trisilicon tetranitride (Si3N4) (space group P63/m), β-Si3N4-type phase, (10-10)[-12-10] slip system, shear with all other strains free to relax; RPBE (remark: the same calculation in r2SCAN missed its lab check; the crystal gives way abruptly); ideal shear strength (first maximum of the true stress) 25.4 GPa
protonolysis reaction SiBr4(g) + N2H4(g) → SiBr3NHNH2(g) + HBr(g); transition-state theory with Eckart tunneling on PW6B95-D3(BJ)//ωB97X-D3(BJ) (remark: the same calculation in ωB97M-V missed its lab check on rates); log10 k at 100 °C (high-pressure limit, k in cm³ molecule⁻¹ s⁻¹) -19.9; log10 k at 200 °C (high-pressure limit, k in cm³ molecule⁻¹ s⁻¹) -18.7; log10 k at 300 °C (high-pressure limit, k in cm³ molecule⁻¹ s⁻¹) -17.9; log10 k at 400 °C (high-pressure limit, k in cm³ molecule⁻¹ s⁻¹) -17.4
pristine Cu(111), C atom (bonded to 3 H and Sb; one of 3 alike) of intact adsorbed SbMe3, adsorbed at an areal density of 1.14/nm²; RPBE ΔSCF on r2SCAN+rVV10 geometries (remark: not checked against measurements); core-level C 1s binding-energy shift (relative to C bonded to 3 H and Sb in gaseous SbMe3, after adding the adsorbate-free surface's work function) -0.84 eV
InGaZnO4 quenched into the amorphous state at 3 K ps⁻¹, O atom (bonded to 2 Ga and 1 Zn; 3.71 Å from the defect) at interstitial H (charge -1; as H on metal; nearest metals Zn at 1.6 Å, Zn at 1.8 Å, Ga at 2.8 Å, Ga at 3.0 Å and In at 3.1 Å); DFT-r2SCAN (remark: such values missed their lab check; a learned potential made the glass; usually not the lowest form at this charge); ¹⁷O quadrupole coupling constant (C_Q) 4.70 MHz; electric-field-gradient (EFG) asymmetry η 0.44
fluorinated α-Al2O3(0001), with 15.3 F per nm², reaction Al* + F* + Hacac(g) → Al(acac)* + HF(g) at a top Al atom (originally bonded to 3 O and 3 F), 1.37 nm² cell; r2SCAN+rVV10 (remark: not checked against measurements); ΔE_rxn for the ligand-uptake step 1.63 eV
a-SiO2 with a low mass density, reaction Si-O + HF → Si-F + H-O of one molecule with one Si-O bond, typical-bond average, N = 3; r2SCAN on r2SCAN+rVV10 geometries (remark: the same calculation in r2SCAN+rVV10 missed its lab check on reaction energies; the glass is a bond-switching model; at some sites the attacked bond doesn't fully break); net reaction energy E_rxn (reference: molecule in vacuum and empty glass matrix, negative values favorable) 0.46 eV
cleavage of the TiCl2–H bond in gas-phase TiHCl2; ωB97M-V//ωB97X-D3(BJ) (remark: not checked against measurements); 0 K bond dissociation energy 2.41 eV
Co(CO)2 adsorbed on (100)-oriented, Co/Si-terminated CoSi after prior adsorption of 8.5 SiCl per nm², slab cell with a surface area of 1.17 nm²; r2SCAN+rVV10//rev-vdW-DF2 (remark: the same calculation in rev-vdW-DF2 missed its lab check on clean surfaces; the layer rearranges into a higher form than its reference, and a lower one may exist; the search may have missed a lower arrangement of the layer; the slab's lower magnetic state isn't used); formation energy w.r.t. Co(s) + CH4(g) + H2O(g) + H2(g) 4.14 eV; coverage-induced change in adsorption energy from the clean surface (positive if weaker) 1.19 eV
gaseous RhMeCl, name: chloro(methyl)rhodium; binary-encounter-Bethe (BEB) theory on Hartree-Fock orbitals with an ωB97M-V threshold (remark: not checked against measurements; Hartree-Fock's electronic state may differ from DFT's); maximum total electron-impact ionization cross section 12.0 Å²; position of the maximum in the electron ionisation cross-section 74 eV
ligand-transfer intermediate in the gas-phase reaction TiBr4 + AlH3 → TiHBr3 + AlH2Br, spin singlet, original and newly formed bonds coexisting; PBE0-D3(BJ)//ωB97X-D3(BJ) (remark: not checked against measurements); 298 K enthalpy referenced to the isolated reactants -83.6 kJ/mol
transition state of the gas-phase oxidative addition RhCp + NH3 → RhH(NH2)Cp, singlet reaction channel; ωB97X-D3(BJ); unsigned imaginary frequency ν_i 1164 cm-1; q_Hirshfeld (first reactant fragment) 0.08 e
diamond-cubic germanium; DFT-r2SCAN; cell parameter a 5.680 Å; vs experimental value: a = 5.658 Å (diamond, table headed low temperature)
pristine Mo(110), N atom (in C2H6N; bonded to 2 C, and to 2 Mo of the surface) of the adsorbed product of the step Ta(NMe2)5 → Ta(NMe2)4* + NMe2*, adsorbed at an areal density of 0.89/nm²; r2SCAN on r2SCAN+rVV10 geometries (remark: the product may have lower forms); ground-state q_Bader(N) -1.24 e; Bader charge on N in the core-hole state, including the charge of the hole -1.20 e; extra electrons in the adsorbate's Bader volumes with the core hole relative to the ground state (overestimate of charge transfer) 0.62
cleavage of the BCl2–F bond in gas-phase BFCl2; B2GP-PLYP-D3(BJ)//ωB97X-D3(BJ) (remark: not checked against measurements); 0 K bond dissociation energy 7.03 eV
amorphous In-Ga-Zn oxide (In:Ga:Zn = 5:1:6), In atom (bonded to 5 O; 3.95 Å from the defect) at interstitial H (charge +1; as a hydroxyl; nearest metals Zn at 2.4 Å, Zn at 2.4 Å, In at 2.5 Å, Zn at 2.8 Å and In at 2.9 Å); DFT-r2SCAN (remark: such values missed their lab check, which had only other elements; a learned potential made the glass); C_Q(¹¹⁵In) 194 MHz; electric-field-gradient (EFG) asymmetry η 0.86
iridium (Ir) (space group Fm-3m), isolated 0.67 nm thick (111) slab, conduction along [1-21] at 300 K, 3 atomic planes thick; RPBE on rescaled r2SCAN geometries (remark: not checked against measurements); ballistic conductance per unit width at E − E_F = -0.2 eV 18.0 G₀/nm; ballistic conductance per unit width at E − E_F = -0.1 eV 17.7 G₀/nm; ballistic conductance per unit width at E − E_F = +0.1 eV 17.1 G₀/nm; ballistic conductance per unit width at E − E_F = +0.2 eV 16.9 G₀/nm